First-principles data

When a neutral P vacancy (V(P)) in Y3PBi2 (space group P-3m1, #164) (24 atoms/cell) is calculated with vdW-DF-cx, the density of states N(E) averaged over approximately EF ± 0.4 eV is 0.340 states/eV per atom.
We ran PBEsol on a neutral Pt vacancy in TiTcPtAl (space group F-43m) (32-atom cell, from the pure elements) and found that its defect formation enthalpy ΔHf is 4.33 eV.
When a slab model of the (100) surface of Pd2Au2Bi (thickness ≈ 14 Å, indices referred to the ordered cell, Pt substituted for the outermost Au) is calculated with r²SCAN (remark: doubtful: the cells may differ in a second way, such as a distortion that only some of them made, so their differences needn't come from the stated change), the work function φ is 4.39 eV.
When Ba2AgSn2 (space group C2/m, #12) is calculated with PBEsol, the formation energy per atom is -0.60 eV per atom.
We ran HSE06 on Sc6Sn2Si (space group P31m, #157) and found that its density of states N(E) averaged over approximately EF ± 0.4 eV is 0.798 states/eV per atom.
When the (110) surface plane of TaCoAl2 (space group P4/mmm, #123) (t_film = 10.0 Å) is calculated with HSE06, the calculated band gap is 0.00 eV.
When TaTiNb22 (space group C2/m, #12) is calculated with HSE06, the calculated band gap is 0.00 eV.
When a neutral Ag vacancy (V(Ag)) (next to 2 Ag, 5 Al and 5 Zn) in Ag3Zn4Al4 (space group P-1, #2) (33 atoms/cell) is calculated with HSE06, the density of states N(E) averaged over approximately EF ± 0.4 eV is 0.272 states/eV per atom.
When Br on the Se site (Br(Se)) (site 2 of 2) in ordered CuAlSe1.5Te0.5 (space group C2, #5) (substitution level 1/12) is calculated with r²SCAN+SOC (remark: doubtful: it includes the strain energy of another functional's geometry), the ΔE_sub is 1.96 eV.
We ran r²SCAN on a neutral Ga vacancy (site 4 of 4) in Ti3Ga5 (space group Pmmm) (32-atom cell, Ga-rich) and found that its defect formation enthalpy ΔHf is 1.83 eV.
When SrMgBiI (space group R-3m) is calculated with r²SCAN+D3(BJ), the hole effective mass (harmonic mean over directions) is 0.354 m₀.
We ran HSE06 on Ge2SbS3 (space group P2_1/m, #11) and found that its density of states N(E) averaged over approximately EF ± 0.4 eV is 0.164 states/eV per atom.